DFT results

compound & case & method & remark & activation barrier from the separately adsorbed reactants [eV] \\
\hline
the reaction CH3C(O)CHC(CH2)O* + O* → CH2C(O)CHC(CH2)O* + OH* on Ir(100) & - & rev-vdW-DF2 & this method missed its lab check & 0.89 \\
Cl migration from adsorbed ZrCl$_{4}$ to adsorbed Al(CH$_{3}$CH(CH$_{2}$)CH$_{3}$)2 to give Al(CH$_{3}$CH(CH$_{2}$)CH$_{3}$)2Cl* + ZrCl$_{3}$* on Al-terminated D023-ZrAl$_{3}$(110) & - & optB88-vdW//rev-vdW-DF2 & the same calculation in rev-vdW-DF2 missed its lab check; further bonds break past the saddle & 0.99 \\
reaction Ru(cymene)(tmm)* + O* → Ru(cyclo[C(CH(CH3)2)CHCHC(CH2)CHCH])(tmm)* + OH* on Ru(0001) precovered with 5.0 O per nm² & 1.59 nm² cell, cymene: p-cymene, tmm: trimethylenemethane & RPBE//rev-vdW-DF2 & - & 1.19 \\
the reaction Al(CH3)3I* + Cu* → Al(CH3)2I* + Cu(CH3)* on Al/Cu-terminated η2-CuAl(001) (axes b < c < a) & - & RPBE//rev-vdW-DF2 & the barrier may be too low, as DFT didn't follow the whole path & 0.40 \\